Calculations on an ordered monolayer of the thiol C18H38S (R-SH → RS* + ½ H2, R = octadecyl) on clean Rh(111) single-crystal surface with r2SCAN+rVV10 on rev-vdW-DF2 geometries (remark: not checked against measurements; a small difference, which magnifies errors) yield an incremental reaction energy per added molecule (4.02 → 4.60 nm⁻², negative if exothermic) of -2.8 eV and an incremental reaction energy per added molecule (4.60 → 5.36 nm⁻², negative if exothermic) of -2.0 eV.
With rev-vdW-DF2, we obtain for an ordered monolayer of the phosphonic acid C6H7O3P (R-PO(OH)2 → RPO3H* + ½ H2, R = phenyl) on bare Cu(111) (remark: not checked against measurements; a small difference, which magnifies errors) an incremental reaction energy per added molecule (3.64 → 4.55 nm⁻², negative if exothermic) of -1.7 eV and an incremental reaction energy per added molecule (4.55 → 5.21 nm⁻², negative if exothermic) of 2.0 eV.
Calculations on an inhibitor layer of 1-octanethiol (bound by OctSH → C8H17S* + ½ H2) on TiN (100), bare (1.78 nm² supercell) with rev-vdW-DF2//r2SCAN+rVV10 (remark: r2SCAN+rVV10 missed its lab check on layers' densities and losses) yield a reaction energy per added molecule from 0 to 0.6 per nm² of -1.69 eV, a reaction energy per added molecule from 0.6 to 1.1 per nm² of -1.84 eV, a reaction energy per added molecule from 1.1 to 1.7 per nm² of -1.77 eV, a reaction energy per added molecule from 1.7 to 2.2 per nm² of -1.49 eV, a reaction energy per added molecule from 2.2 to 3.4 per nm² of -1.77 eV and a reaction energy per added molecule from 3.4 to 3.9 per nm² of -1.02 eV.
Calculations on an inhibitor layer of 1-octanethiol (bound by OctSH + OH* → C8H17S* + H2O) on amorphous Al2O3 with 7.2 OH/nm² (1.11 nm² supercell) with rev-vdW-DF2//r2SCAN+rVV10 (remark: r2SCAN+rVV10 missed its lab check on layers' densities and losses; one patch of a glass that a learned potential made; the full layer is unfavourable at 200 °C and 100 Pa; the slab has a lower form) yield a reaction energy per added molecule from 3.6 to 4.5 per nm² of 0.34 eV and a reaction energy per added molecule from 4.5 to 5.4 per nm² of 0.33 eV.
Calculations on an ordered monolayer of the thiol C12H26S (R-SH → RS* + H*, R = dodecyl, H* on a surface anion) on unmodified Cu2O (111) surface with rev-vdW-DF2 (remark: not checked against measurements; a non-stoichiometric surface may be more stable; a small difference, which magnifies errors; at one density or more, the molecules pull a cation off the surface, and may etch it; at one density or more, includes a rearrangement of the surface) yield an incremental reaction energy per added molecule (3.23 → 4.84 nm⁻², negative if exothermic) of -2.5 eV.
With rev-vdW-DF2//r2SCAN+rVV10, we obtain for an inhibitor layer of trichloro(propyl)silane (bound by Si(nPr)Cl3 → SiC3H7* + 3 Cl*) on bare Mo(110) (1.54 nm² cell) (remark: r2SCAN+rVV10 missed its lab check on layers' densities and losses; the first product reacted further) a reaction energy per added molecule from 0 to 0.7 per nm² of -5.64 eV, a reaction energy per added molecule from 0.7 to 1.3 per nm² of -5.39 eV and a reaction energy per added molecule from 1.3 to 2 per nm² of -4.28 eV.
With r2SCAN+rVV10, we obtain for an inhibitor layer of pyrrole (bound by pyrrole → C4H4N* + H*, opening a bond of the surface) on a-Si3N4 slab terminated by NH2 (4.3 nm⁻²) and NH (4.3 nm⁻²) (1.16 nm² supercell) (remark: this method missed its lab check on layers' densities and losses; one more molecule would fit; one patch of a glass that a learned potential made; sensitive to the site; the slab has a lower form; this layer may not form) a reaction energy per added molecule from 0.9 to 1.7 per nm² of -1.13 eV and a reaction energy per added molecule from 1.7 to 2.6 per nm² of -0.03 eV.
Calculations on an inhibitor layer of pyrrole (bound by pyrrole + OH* → C4H4N* + H2O) on amorphous SiO2 with 4.1 OH/nm² (1.45 nm² supercell) with rev-vdW-DF2//r2SCAN+rVV10 (remark: r2SCAN+rVV10 missed its lab check on layers' densities and losses; one patch of a glass that a learned potential made; the slab has a lower form; this layer may not form) yield a reaction energy per added molecule from 0 to 0.7 per nm² of 0.31 eV, a reaction energy per added molecule from 0.7 to 1.4 per nm² of 0.39 eV and a reaction energy per added molecule from 1.4 to 2.1 per nm² of 0.59 eV.